DFT results

| compound | space group | case | theory | result |
|---|---|---|---|---|
| InCrO3 | No. 148 | - | r²SCAN | atomic volume 11.2 Å³ per atom |
| V4Mo3Al | P4/mmm | - | r²SCAN | formation enthalpy -0.16 eV atom⁻¹ |
| Rh2Pd13 | No. 2 | - | r²SCAN | formation enthalpy 0.02 eV atom⁻¹ |
| USb2O6 | No. 12 | - | r2SCAN+U+rVV10 | exfoliation energy (E_exf) 35.7 meV/Å^2; exfoliation energy E_exf (dispersion term omitted) 17.51 meV/Å^2 |
| Bi2MgO4 | No. 12 | - | r2SCAN+rVV10 | formation enthalpy -1.77 eV atom⁻¹ |
| Zr2TiRh3 (0 0 1) | No. 71 | - | RPA, on RPBE's structures | CO adsorption energy E_ads calculated within the random-phase approximation (RPA) -0.93 eV |
| CaMg2Sc2O6 | Cmcm | ion: Cu, by: interstitial, directions: 1 | a search for hops corrected in HSE06 (with a learned potential, which alone relaxed some or all structures) | HSE06 diffusion barrier for interstitial copper along the most favourable path 1.915 eV |
| CuIn3 (0 0 1) | No. 11 | - | r²SCAN | work function 4.11 eV |